First-principles data

Cs3(NH3)4F3 (I-43d) / HSE06 / clamped-ion dielectric permittivity ε(∞): 2.28 / refraction index: 1.51 / n_max − n_min: 0.000 / sub-bandgap reflectance: 0.041 / optical polarizability: 19.3 Å³ per formula unit
SrCa2Ti2O7 (I4/mmm) / HSE06 / clamped-ion dielectric permittivity ε(∞): 4.51 / refraction index: 2.12 / n_max − n_min: 0.007 / sub-bandgap reflectance: 0.129 / optical polarizability: 18.9 Å³ per formula unit
YIrO4 (P21/c) / PBEsol+U / clamped-ion dielectric permittivity ε(∞): 19.3 / ε0 − ε∞: 13.4 / refraction index: 4.39 / n_max − n_min: 1.352 / sub-bandgap reflectance: 0.395 / optical polarizability: 14.7 Å³ per formula unit
MgHfIrAl (F-43m) / r²SCAN / clamped-ion dielectric permittivity ε(∞): 16.4 / ε0 − ε∞: 16.8 / refraction index: 4.05 / n_max − n_min: 0.000 / sub-bandgap reflectance: 0.365 / optical polarizability: 13.0 Å³ per formula unit
Sr3Gd4O9 (R3) / r²SCAN and HSE06 / clamped-ion dielectric permittivity ε(∞): 3.56 / ε0 − ε∞: 14.9 / refraction index: 1.89 / n_max − n_min: 0.017 / sub-bandgap reflectance: 0.094 / optical polarizability: 29.4 Å³ per formula unit
In3(PO4)2 (I-43d) / r²SCAN / clamped-ion dielectric permittivity ε(∞): 3.73 / ε0 − ε∞: 19.9 / refraction index: 1.93 / n_max − n_min: 0.000 / sub-bandgap reflectance: 0.101 / optical polarizability: 19.8 Å³ per formula unit
SrPdF4 (I4/mcm) / r²SCAN / clamped-ion dielectric permittivity ε(∞): 2.63 / ε0 − ε∞: 3.20 / refraction index: 1.62 / n_max − n_min: 0.051 / sub-bandgap reflectance: 0.056 / optical polarizability: 7.62 Å³ per formula unit
Li13P4N10Cl3 (Fm-3m) / r²SCAN (remark: has imaginary modes) / clamped-ion dielectric permittivity ε(∞): 3.37 / refraction index: 1.84 / n_max − n_min: 0.000 / sub-bandgap reflectance: 0.087 / optical polarizability: 35.0 Å³ per formula unit / wavenumber of the highest-lying longitudinal polar phonon: 1152 1/cm